DFT results

Q: What does CAM-B3LYP+SOC give for monoclinic KLaTi2O6 in C2/m, no. 12?
A: The calculated smallest direct gap is 8.240 eV.

Task: estimate the hybrid DFT (HSE06) result for orthorhombic Ag2Se in Cmcm, no. 63.
Answer: calculated smallest direct gap 1.453 eV
As measured, Ag2Se (P212121) has a band gap of 0.07 eV (approximate).

Task: estimate the hybrid DFT (HSE06) result for AlSbO4 in Cmmm.
Answer: calculated smallest direct gap 3.745 eV

Task: estimate the r2SCAN+SOC result for triclinic CaBr3 in P-1, no. 2 (lattice fixed to that of SrBr3).
Answer: calculated smallest direct gap 2.085 eV

Q: What does DSH give for orthorhombic IF3 in Cmc21, no. 36 (under 4 GPa)?
A: The calculated smallest direct gap is 4.167 eV.

Q: What does hybrid DFT (HSE06) give for cubic Ba2LaVO6 in Fm-3m, no. 225?
A: The calculated smallest direct gap is 3.009 eV.

Q: What does hybrid DFT (HSE06) give for monoclinic Cu2HgGeS2Te2 in C2, no. 5 ((010) biaxial strain, ε = -2%)?
A: The calculated smallest direct gap is 0.693 eV, the energy relative to the unstrained cell is 4.342 meV/atom and the mean in-plane stress, positive in tension is -1.450 GPa.

Task: estimate the DFT (r2SCAN) result for trigonal Pb5CdS6 in P-3m1, no. 164.
Answer: calculated smallest direct gap 0.853 eV